rVV10 run on C4H6N4O3S2 (space group P-1), at 4 GPa (remark: doubtful) finished: hole mass (harmonic mean over directions) = 4.183 m_e
PBEsol run on Cu2MgCl4 (space group Aem2), at 0.5 GPa (remark: doubtful) finished: hole mass (harmonic mean over directions) = 1.575 m_e
LDA run on C34H54S2 (space group P-1) finished: hole mass (harmonic mean over directions) = 3.567 m_e
LDA run on CuAu-type GaInP2, ε_biax = +2.4% in the (001) plane finished: hole mass (harmonic mean over directions) = 0.139 m_e
r²SCAN run on CdMg2S2Te (space group Cmc21), under biaxial strain of +4.5% in the (001) plane, other dimensions fixed (remark: doubtful) finished: hole mass (harmonic mean over directions) = 2.118 m_e
HISS+SOC run on C10H12Sb2O4 (space group P-1) (remark: doubtful) finished: hole mass (harmonic mean over directions) = 3.013 m_e
HSE06+D3 run on FeNb2S6 (space group Cm), +1.6% strain along the [010] axis, no transverse cell relaxation (remark: doubtful) finished: hole mass (harmonic mean over directions) = 2.099 m_e
r²SCAN run on MnTcF6 (space group Fm-3m), spins ferromagnetic (remark: doubtful) finished: hole mass (harmonic mean over directions) = 1.222 m_e
r²SCAN run on Ba3O9Ti2Zr (space group Cmmm), at 6 gigapascals (remark: doubtful) finished: hole mass (harmonic mean over directions) = 1.389 m_e
SCAN run on GaKS4Si (space group I-4) finished: hole mass (harmonic mean over directions) = 1.714 m_e
PBEsol run on LaNaO8SSe (space group P3m1), using the LaAgSeSO8 cell parameters (remark: doubtful) finished: hole mass (harmonic mean over directions) = 2.413 m_e
PBEsol run on β-CCuNS (space group P63mc), under +2.25% shear between [0001] and [11-20] finished: hole mass (harmonic mean over directions) = 0.719 m_e, energy relative to the unstrained cell = 0.231 meV/atom, shear stress = 0.203 GPa